We ran r²SCAN on the (010) face of Ni2Pd4Pt3 intermetallic in Cmmm, #65 and found that its vacuum work function is 5.02 eV.